First-principles data

Compound  Symmetry  Case  Functional  Result
cubic VCaO3  -  at the lattice parameters of SrVO3  AM05+U  D(E) averaged from about 0.2 eV below to about 0.2 eV above EF 0.298 states/eV per atom; spin polarization near EF 100 %; largest local spin magnetic moment μ_spin 1.126 μ_B
In3Te4  R-3m  [11-20]–[0001] shear strain: +2.25%  r2SCAN+D3(BJ)  D(E) averaged from about 0.2 eV below to about 0.2 eV above EF 0.193 states/eV per atom; strain energy per atom 0.512 meV atom⁻¹; stress in shear 0.241 GPa
delta′-Ti2N  -  -  HSE  D(E) averaged from about 0.2 eV below to about 0.2 eV above EF 0.280 states/eV per atom
CuAu-type IrNb  -  (100) biaxial strain, ε = -1.6%  GGA-PBEsol  D(E) averaged from about 0.2 eV below to about 0.2 eV above EF 0.773 states/eV per atom; Fermi-surface average of vF 6.400 10⁵ m/s; average in-plane stress (σxx + σyy)/2 (tensile > 0) -9.217 GPa